Calculated properties

bare (100)-oriented TiN relative to amorphous Si₃N₄ with surface group densities of 4.3 nm⁻² for NH₂ and 4.3 nm⁻² for NH, initial uptake of (benzene)(1,3-cyclohexadiene)ruthenium after the inhibitor aniline (100 Pa; a full layer wherever it stays), precursor partial pressure 10 Pa
functional: transition-state theory on optB88-vdW//r2SCAN+rVV10 (no better than guessing on published processes)
remark: r2SCAN+rVV10 missed its lab check on sticking probabilities; first steps on ideal surfaces, not a film's selectivity; one patch of a glass that a learned potential made; the limits are for a further step that takes 1 s or no time; the slab has a lower form; this approach missed its lab check on selectivity; uptake on Si3N4 may be too low; uptake on TiN(100) may be too low
lower limit of the base-10 logarithm of the rate of uptake on TiN(100) relative to that on Si₃N₄ at 150 °C: -51.3
lower limit of the base-10 logarithm of the rate of uptake on TiN(100) relative to that on Si₃N₄ at 250 °C: -41.5
lower limit of the base-10 logarithm of the rate of uptake on TiN(100) relative to that on Si₃N₄ at 350 °C: -34.9
upper limit of the base-10 logarithm of the uptake rate on TiN(100) relative to Si₃N₄ at 150 °C: -45.9
upper limit of the base-10 logarithm of the uptake rate on TiN(100) relative to Si₃N₄ at 250 °C: -34.4
upper limit of the base-10 logarithm of the uptake rate on TiN(100) relative to Si₃N₄ at 350 °C: -27.5